DFT (PBEsol) gives Al3CuNbW (space group R3m) a density of states within about 0.2 eV of the Fermi level of 0.290 states/eV per atom, a shear modulus (Hill average) of 125.5 GPa, a Young's modulus (Hill average) of 305.5 GPa, an elastic constant C11 of 333.9 GPa, an elastic constant C12 of 91.18 GPa and an elastic constant C13 of 93.71 GPa.
r2SCAN+D4 predicts that Se3Te (space group R-3c) (remark: doubtful) has a density of states within about 0.2 eV of the Fermi level of 0.465 states/eV per atom.
DFT-LDA gives GaIr2SiSr2 (space group P4mm) (at the lattice parameters of Sr2Ir2GaGe) a density of states within about 0.2 eV of the Fermi level of 0.493 states/eV per atom.
DFT (PBEsol) predicts that Ni3Al2Bi (space group P-6m2) has a density of states within about 0.2 eV of the Fermi level of 0.410 states/eV per atom, a shear modulus (Hill average) of 55.45 GPa, a Young's modulus (Hill average) of 145.6 GPa, an elastic constant C11 of 211.0 GPa, an elastic constant C12 of 102.1 GPa and an elastic constant C13 of 71.02 GPa.
r2SCAN meta-GGA predicts that V3Cu2 (space group I4/mmm) (at 6 GPa) has a density of states within about 0.2 eV of the Fermi level of 0.680 states/eV per atom.
HSE06 hybrid DFT predicts that Hf2PdRu (space group Fm-3m) has a density of states within about 0.2 eV of the Fermi level of 0.495 states/eV per atom, a mean Fermi velocity of 5.851 10⁵ m/s, a shear modulus (Hill average) of 47.87 GPa, a Young's modulus (Hill average) of 132.0 GPa, an elastic constant C11 of 218.8 GPa and an elastic constant C12 of 162.7 GPa.
SCAN predicts that MgNY3 (space group Pm-3m) (remark: doubtful: the average over energy may be far from the value at the Fermi level itself, and can even change the other way) has a density of states within about 0.2 eV of the Fermi level of 1.034 states/eV per atom.
DFT-LDA gives TeYZr (space group P4/nmm) (at the lattice parameters of ScZrTe) a density of states within about 0.2 eV of the Fermi level of 0.541 states/eV per atom.
DFT (PBEsol) gives CoHf4 (space group I4/m) (at a pressure of 6 GPa) a density of states within about 0.2 eV of the Fermi level of 1.026 states/eV per atom.
optB86b-vdW predicts that ScPdCuGe2 (space group I-4m2) has a density of states within about 0.2 eV of the Fermi level of 0.371 states/eV per atom.
r2SCAN+D3(BJ) gives AlBi3Ga3P (space group Pmm2) (at the lattice parameters of Ga3AlPSb3) a density of states within about 0.2 eV of the Fermi level of 0.024 states/eV per atom.
rev-vdW-DF2 predicts that BaAsF (space group Cmcm) (+2% biaxial strain in the (001) plane, other dimensions held) (remark: doubtful) has a density of states within about 0.2 eV of the Fermi level of 0.180 states/eV per atom.
AM05 predicts that Ta2V (space group P-3m1) has a density of states within about 0.2 eV of the Fermi level of 1.524 states/eV per atom and a mean Fermi velocity of 3.175 10⁵ m/s.
DFT (PBEsol) gives HfSnTaTi (space group P4mm) a density of states within about 0.2 eV of the Fermi level of 0.672 states/eV per atom, a mean Fermi velocity of 3.738 10⁵ m/s, a shear modulus (Hill average) of 56.71 GPa, a Young's modulus (Hill average) of 149.3 GPa, an elastic constant C11 of 178.7 GPa and an elastic constant C12 of 130.4 GPa.
rSCAN predicts that Hf4NO (space group Cmmm) has a density of states within about 0.2 eV of the Fermi level of 0.371 states/eV per atom.
PBEsol+SOC gives Ru2TaW2 (space group I4/mmm) a density of states within about 0.2 eV of the Fermi level of 1.110 states/eV per atom.
DFT-LDA gives TiPt2Ge3 (space group Pm) a density of states within about 0.2 eV of the Fermi level of 0.525 states/eV per atom.
DFT (PBEsol) gives GeTi2Zn (space group P4/mmm) a density of states within about 0.2 eV of the Fermi level of 0.695 states/eV per atom, a mean Fermi velocity of 3.757 10⁵ m/s, a shear modulus (Hill average) of 72.55 GPa, a Young's modulus (Hill average) of 184.2 GPa, an elastic constant C11 of 194.7 GPa and an elastic constant C12 of 92.62 GPa.
HSE06 hybrid DFT predicts that GdOSe2Te (space group P4/nmm) has a density of states within about 0.2 eV of the Fermi level of 0.116 states/eV per atom, a spin polarisation near the Fermi level of 0.18 % and a largest spin moment on one atom of 6.881 μB.
optB88-vdW predicts that ScSi2Ti2 (space group P4/mbm) has a density of states within about 0.2 eV of the Fermi level of 1.091 states/eV per atom.
r2SCAN meta-GGA predicts that CSn (space group Imm2) (at the lattice parameters of GeC) has a density of states within about 0.2 eV of the Fermi level of 0.120 states/eV per atom.
TPSS gives Ba2Rh (space group P-3m1) (at the lattice parameters of Ba2Au) a density of states within about 0.2 eV of the Fermi level of 0.785 states/eV per atom and a mean Fermi velocity of 3.779 10⁵ m/s.
SG4 predicts that BaNiSn3 (space group I4mm) ((001)-plane biaxial strain: +2%, cell clamped out of plane) has a density of states within about 0.2 eV of the Fermi level of 0.392 states/eV per atom, an energy relative to the unstrained cell of 9.044 meV/atom and a mean in-plane stress, positive in tension of 2.803 GPa.
HSE06 hybrid DFT predicts that CSn7 (space group Pmm2) (under uniaxial strain of +0.75% in the [001] direction) has a density of states within about 0.2 eV of the Fermi level of 0.093 states/eV per atom, an energy relative to the unstrained cell of 0.314 meV/atom and a uniaxial stress, positive in tension of 0.455 GPa.